First-principles data

Task: estimate the G0W0@ωB97X-D3(BJ)//ωB97X-D3(BJ) result for gaseous Zr(NEtMe)4 (name: tetrakis(ethylmethylamido)zirconium (TEMAZ)) (remark: not checked against measurements).
Answer: negative of the energy of occupied level 7 relative to vacuum, counted from the highest, degenerate levels grouped 12.6 eV, negative of the energy of occupied level 8 relative to vacuum, counted from the highest, degenerate levels grouped 12.8 eV, negative of the energy of occupied level 9 relative to vacuum, counted from the highest, degenerate levels grouped 13.2 eV, negative of the energy of occupied level 10 relative to vacuum, counted from the highest, degenerate levels grouped 13.6 eV, negative of the energy of occupied level 11 relative to vacuum, counted from the highest, degenerate levels grouped 13.6 eV and negative of the energy of occupied level 12 relative to vacuum, counted from the highest, degenerate levels grouped 14.1 eV

Q: What does G0W0@ωB97X-D3(BJ)//ωB97X-D3(BJ) give for gaseous MnCp(CO)2(N2) (name: dicarbonyl(cyclopentadienyl)(dinitrogen)manganese) (remark: not checked against measurements)?
A: The negative of the energy of occupied level 7 relative to vacuum, counted from the highest, degenerate levels grouped is 13.8 eV, the negative of the energy of occupied level 8 relative to vacuum, counted from the highest, degenerate levels grouped is 14.3 eV, the negative of the energy of occupied level 9 relative to vacuum, counted from the highest, degenerate levels grouped is 14.3 eV, the negative of the energy of occupied level 10 relative to vacuum, counted from the highest, degenerate levels grouped is 15.0 eV, the negative of the energy of occupied level 11 relative to vacuum, counted from the highest, degenerate levels grouped is 15.4 eV and the negative of the energy of occupied level 12 relative to vacuum, counted from the highest, degenerate levels grouped is 15.8 eV.

Task: estimate the G0W0@ωB97X-D3(BJ)//ωB97X-D3(BJ) result for gaseous SiBrI (name: bromoiodosilylene) (remark: not checked against measurements).
Answer: negative of the energy of occupied level 7 relative to vacuum, counted from the highest, degenerate levels grouped 21.4 eV and negative of the energy of occupied level 8 relative to vacuum, counted from the highest, degenerate levels grouped 24.5 eV

Task: estimate the G0W0@ωB97X-D3(BJ)//ωB97X-D3(BJ) result for gaseous Ir(OH)2 (name: dihydroxoiridium) (remark: not checked against measurements; a ground state's spin is unsure; spin-contaminated).
Answer: negative of the energy of occupied level 7 relative to vacuum, counted from the highest, degenerate levels grouped 12.9 eV, negative of the energy of occupied level 8 relative to vacuum, counted from the highest, degenerate levels grouped 13.9 eV, negative of the energy of occupied level 9 relative to vacuum, counted from the highest, degenerate levels grouped 14.2 eV, negative of the energy of occupied level 10 relative to vacuum, counted from the highest, degenerate levels grouped 14.9 eV, negative of the energy of occupied level 11 relative to vacuum, counted from the highest, degenerate levels grouped 17.0 eV and negative of the energy of occupied level 12 relative to vacuum, counted from the highest, degenerate levels grouped 19.0 eV

Task: estimate the G0W0@ωB97X-D3(BJ)//ωB97X-D3(BJ) result for gaseous Sn(NH2)3 (name: triamidotin) (remark: not checked against measurements).
Answer: negative of the energy of occupied level 7 relative to vacuum, counted from the highest, degenerate levels grouped 15.9 eV, negative of the energy of occupied level 8 relative to vacuum, counted from the highest, degenerate levels grouped 16.0 eV, negative of the energy of occupied level 9 relative to vacuum, counted from the highest, degenerate levels grouped 16.1 eV, negative of the energy of occupied level 10 relative to vacuum, counted from the highest, degenerate levels grouped 25.7 eV and negative of the energy of occupied level 11 relative to vacuum, counted from the highest, degenerate levels grouped 26.3 eV

Task: estimate the G0W0@ωB97X-D3(BJ)//ωB97X-D3(BJ) result for gaseous RhI(CO)2 (name: dicarbonyliodorhodium) (remark: not checked against measurements).
Answer: negative of the energy of occupied level 7 relative to vacuum, counted from the highest, degenerate levels grouped 11.8 eV, negative of the energy of occupied level 8 relative to vacuum, counted from the highest, degenerate levels grouped 16.7 eV, negative of the energy of occupied level 9 relative to vacuum, counted from the highest, degenerate levels grouped 16.9 eV, negative of the energy of occupied level 10 relative to vacuum, counted from the highest, degenerate levels grouped 16.9 eV, negative of the energy of occupied level 11 relative to vacuum, counted from the highest, degenerate levels grouped 17.2 eV and negative of the energy of occupied level 12 relative to vacuum, counted from the highest, degenerate levels grouped 19.8 eV

Task: estimate the G0W0@ωB97X-D3(BJ)//ωB97X-D3(BJ) result for gaseous P(NEt2)2(OH) (name: bis(diethylamino)(hydroxy)phosphine).
Answer: negative of the energy of occupied level 7 relative to vacuum, counted from the highest, degenerate levels grouped 12.3 eV, negative of the energy of occupied level 8 relative to vacuum, counted from the highest, degenerate levels grouped 12.8 eV, negative of the energy of occupied level 9 relative to vacuum, counted from the highest, degenerate levels grouped 13.1 eV, negative of the energy of occupied level 10 relative to vacuum, counted from the highest, degenerate levels grouped 13.6 eV, negative of the energy of occupied level 11 relative to vacuum, counted from the highest, degenerate levels grouped 13.8 eV and negative of the energy of occupied level 12 relative to vacuum, counted from the highest, degenerate levels grouped 13.9 eV

Task: estimate the G0W0@ωB97X-D3(BJ)//ωB97X-D3(BJ) result for gaseous PtOBr2 (name: dibromooxoplatinum) (remark: not checked against measurements; a ground state's spin is unsure).
Answer: negative of the energy of occupied level 7 relative to vacuum, counted from the highest, degenerate levels grouped 11.3 eV, negative of the energy of occupied level 8 relative to vacuum, counted from the highest, degenerate levels grouped 11.5 eV, negative of the energy of occupied level 9 relative to vacuum, counted from the highest, degenerate levels grouped 11.6 eV, negative of the energy of occupied level 10 relative to vacuum, counted from the highest, degenerate levels grouped 12.0 eV, negative of the energy of occupied level 11 relative to vacuum, counted from the highest, degenerate levels grouped 12.0 eV and negative of the energy of occupied level 12 relative to vacuum, counted from the highest, degenerate levels grouped 12.3 eV

Task: estimate the G0W0@ωB97X-D3(BJ)//ωB97X-D3(BJ) result for gaseous BH2(CF3) (name: (trifluoromethyl)borane) (remark: not checked against measurements).
Answer: negative of the energy of occupied level 7 relative to vacuum, counted from the highest, degenerate levels grouped 20.2 eV, negative of the energy of occupied level 8 relative to vacuum, counted from the highest, degenerate levels grouped 20.8 eV, negative of the energy of occupied level 9 relative to vacuum, counted from the highest, degenerate levels grouped 23.9 eV, negative of the energy of occupied level 10 relative to vacuum, counted from the highest, degenerate levels grouped 38.1 eV and negative of the energy of occupied level 11 relative to vacuum, counted from the highest, degenerate levels grouped 40.7 eV

Q: What does G0W0@ωB97X-D3(BJ)//ωB97X-D3(BJ) give for gaseous VO2Cl (name: chlorodioxovanadium) (remark: not checked against measurements)?
A: The negative of the energy of occupied level 7 relative to vacuum, counted from the highest, degenerate levels grouped is 14.2 eV, the negative of the energy of occupied level 8 relative to vacuum, counted from the highest, degenerate levels grouped is 14.6 eV, the negative of the energy of occupied level 9 relative to vacuum, counted from the highest, degenerate levels grouped is 15.0 eV, the negative of the energy of occupied level 10 relative to vacuum, counted from the highest, degenerate levels grouped is 25.0 eV and the negative of the energy of occupied level 11 relative to vacuum, counted from the highest, degenerate levels grouped is 29.0 eV.

Task: estimate the G0W0@ωB97X-D3(BJ)//ωB97X-D3(BJ) result for gaseous Fe(O2CH)2 (name: bis(formato)iron) (remark: not checked against measurements).
Answer: negative of the energy of occupied level 7 relative to vacuum, counted from the highest, degenerate levels grouped 12.9 eV, negative of the energy of occupied level 8 relative to vacuum, counted from the highest, degenerate levels grouped 13.1 eV, negative of the energy of occupied level 9 relative to vacuum, counted from the highest, degenerate levels grouped 13.1 eV, negative of the energy of occupied level 10 relative to vacuum, counted from the highest, degenerate levels grouped 13.9 eV, negative of the energy of occupied level 11 relative to vacuum, counted from the highest, degenerate levels grouped 13.9 eV and negative of the energy of occupied level 12 relative to vacuum, counted from the highest, degenerate levels grouped 14.2 eV

Task: estimate the G0W0@ωB97X-D3(BJ)//ωB97X-D3(BJ) result for gaseous MoMe5 (name: pentamethylmolybdenum) (remark: not checked against measurements).
Answer: negative of the energy of occupied level 7 relative to vacuum, counted from the highest, degenerate levels grouped 13.1 eV, negative of the energy of occupied level 8 relative to vacuum, counted from the highest, degenerate levels grouped 13.5 eV, negative of the energy of occupied level 9 relative to vacuum, counted from the highest, degenerate levels grouped 14.3 eV, negative of the energy of occupied level 10 relative to vacuum, counted from the highest, degenerate levels grouped 14.8 eV, negative of the energy of occupied level 11 relative to vacuum, counted from the highest, degenerate levels grouped 21.1 eV and negative of the energy of occupied level 12 relative to vacuum, counted from the highest, degenerate levels grouped 21.3 eV

Q: What does G0W0@ωB97X-D3(BJ)//ωB97X-D3(BJ) give for gaseous B(NCO)3 (name: tris(isocyanato)borane)?
A: The negative of the energy of occupied level 7 relative to vacuum, counted from the highest, degenerate levels grouped is 19.6 eV.

Task: estimate the G0W0@ωB97X-D3(BJ)//ωB97X-D3(BJ) result for gaseous WOCl4 (name: tetrachlorooxotungsten) (remark: not checked against measurements).
Answer: negative of the energy of occupied level 7 relative to vacuum, counted from the highest, degenerate levels grouped 15.0 eV, negative of the energy of occupied level 8 relative to vacuum, counted from the highest, degenerate levels grouped 15.1 eV, negative of the energy of occupied level 9 relative to vacuum, counted from the highest, degenerate levels grouped 15.5 eV, negative of the energy of occupied level 10 relative to vacuum, counted from the highest, degenerate levels grouped 15.6 eV, negative of the energy of occupied level 11 relative to vacuum, counted from the highest, degenerate levels grouped 25.3 eV and negative of the energy of occupied level 12 relative to vacuum, counted from the highest, degenerate levels grouped 26.0 eV

Task: estimate the G0W0@ωB97X-D3(BJ)//ωB97X-D3(BJ) result for gaseous NFCl2 (name: dichlorofluoroamine).
Answer: negative of the energy of occupied level 7 relative to vacuum, counted from the highest, degenerate levels grouped 17.7 eV, negative of the energy of occupied level 8 relative to vacuum, counted from the highest, degenerate levels grouped 18.3 eV and negative of the energy of occupied level 9 relative to vacuum, counted from the highest, degenerate levels grouped 18.8 eV

Q: What does G0W0@ωB97X-D3(BJ)//ωB97X-D3(BJ) give for gaseous MoCl3(NCMe) (name: (acetonitrile)trichloromolybdenum) (remark: not checked against measurements)?
A: The negative of the energy of occupied level 7 relative to vacuum, counted from the highest, degenerate levels grouped is 11.7 eV, the negative of the energy of occupied level 8 relative to vacuum, counted from the highest, degenerate levels grouped is 12.0 eV, the negative of the energy of occupied level 9 relative to vacuum, counted from the highest, degenerate levels grouped is 12.3 eV, the negative of the energy of occupied level 10 relative to vacuum, counted from the highest, degenerate levels grouped is 12.7 eV, the negative of the energy of occupied level 11 relative to vacuum, counted from the highest, degenerate levels grouped is 12.9 eV and the negative of the energy of occupied level 12 relative to vacuum, counted from the highest, degenerate levels grouped is 14.4 eV.

Q: What does G0W0@ωB97X-D3(BJ)//ωB97X-D3(BJ) give for gaseous RhI4 (name: rhodium tetraiodide) (remark: not checked against measurements)?
A: The negative of the energy of occupied level 7 relative to vacuum, counted from the highest, degenerate levels grouped is 9.4 eV, the negative of the energy of occupied level 8 relative to vacuum, counted from the highest, degenerate levels grouped is 9.4 eV, the negative of the energy of occupied level 9 relative to vacuum, counted from the highest, degenerate levels grouped is 9.5 eV, the negative of the energy of occupied level 10 relative to vacuum, counted from the highest, degenerate levels grouped is 10.3 eV, the negative of the energy of occupied level 11 relative to vacuum, counted from the highest, degenerate levels grouped is 10.5 eV and the negative of the energy of occupied level 12 relative to vacuum, counted from the highest, degenerate levels grouped is 10.6 eV.

Task: estimate the G0W0@ωB97X-D3(BJ)//ωB97X-D3(BJ) result for gaseous Si(iBu)F2 (name: difluoro(isobutyl)silicon) (remark: not checked against measurements).
Answer: negative of the energy of occupied level 7 relative to vacuum, counted from the highest, degenerate levels grouped 14.0 eV, negative of the energy of occupied level 8 relative to vacuum, counted from the highest, degenerate levels grouped 15.2 eV, negative of the energy of occupied level 9 relative to vacuum, counted from the highest, degenerate levels grouped 15.4 eV, negative of the energy of occupied level 10 relative to vacuum, counted from the highest, degenerate levels grouped 15.5 eV, negative of the energy of occupied level 11 relative to vacuum, counted from the highest, degenerate levels grouped 15.5 eV and negative of the energy of occupied level 12 relative to vacuum, counted from the highest, degenerate levels grouped 15.8 eV

Q: What does G0W0@ωB97X-D3(BJ)//ωB97X-D3(BJ) give for gaseous HNsBu2 (name: di-sec-butylamine)?
A: The negative of the energy of occupied level 7 relative to vacuum, counted from the highest, degenerate levels grouped is 12.5 eV, the negative of the energy of occupied level 8 relative to vacuum, counted from the highest, degenerate levels grouped is 12.9 eV, the negative of the energy of occupied level 9 relative to vacuum, counted from the highest, degenerate levels grouped is 13.2 eV, the negative of the energy of occupied level 10 relative to vacuum, counted from the highest, degenerate levels grouped is 13.6 eV, the negative of the energy of occupied level 11 relative to vacuum, counted from the highest, degenerate levels grouped is 14.4 eV and the negative of the energy of occupied level 12 relative to vacuum, counted from the highest, degenerate levels grouped is 14.7 eV.

Task: estimate the G0W0@ωB97X-D3(BJ)//ωB97X-D3(BJ) result for gaseous BH(NH2) (name: amidohydridoboron) (remark: not checked against measurements).
Answer: negative of the energy of occupied level 7 relative to vacuum, counted from the highest, degenerate levels grouped 28.0 eV

Task: estimate the G0W0@ωB97X-D3(BJ)//ωB97X-D3(BJ) result for gaseous WHCl3 (name: trichlorohydridotungsten) (remark: not checked against measurements).
Answer: negative of the energy of occupied level 7 relative to vacuum, counted from the highest, degenerate levels grouped 13.4 eV, negative of the energy of occupied level 8 relative to vacuum, counted from the highest, degenerate levels grouped 14.0 eV, negative of the energy of occupied level 9 relative to vacuum, counted from the highest, degenerate levels grouped 14.6 eV, negative of the energy of occupied level 10 relative to vacuum, counted from the highest, degenerate levels grouped 25.2 eV and negative of the energy of occupied level 11 relative to vacuum, counted from the highest, degenerate levels grouped 25.5 eV

Q: What does G0W0@ωB97X-D3(BJ)//ωB97X-D3(BJ) give for gaseous GeOCl (name: chlorooxogermanium) (remark: not checked against measurements)?
A: The negative of the energy of occupied level 7 relative to vacuum, counted from the highest, degenerate levels grouped is 13.2 eV, the negative of the energy of occupied level 8 relative to vacuum, counted from the highest, degenerate levels grouped is 14.2 eV, the negative of the energy of occupied level 9 relative to vacuum, counted from the highest, degenerate levels grouped is 16.6 eV, the negative of the energy of occupied level 10 relative to vacuum, counted from the highest, degenerate levels grouped is 17.3 eV, the negative of the energy of occupied level 11 relative to vacuum, counted from the highest, degenerate levels grouped is 25.7 eV and the negative of the energy of occupied level 12 relative to vacuum, counted from the highest, degenerate levels grouped is 28.2 eV.